Computed values

1. amorphous Ga-Zn oxide (Ga:Zn = 1:2), Zn atom (bonded to 4 O; 3.58 Å from the defect) at interstitial H (charge -1; as H on metal; nearest metals Zn at 1.6 Å, Ga at 2.9 Å, Zn at 3.0 Å, Zn at 3.2 Å and Ga at 3.4 Å): DFT (r2SCAN) (remark: not checked against measurements; a learned potential made the glass; usually not the lowest form at this charge; without the cell's charged background, about 0.2 eV higher per unit of positive charge; with the core hole its sign may differ) initial-state chemical shift of the Zn 1s binding energy from its mean in the defect-free film 0.21 eV, initial-state chemical shift of the Zn 1s XPS binding energy from the same atom's defect-free value -0.05 eV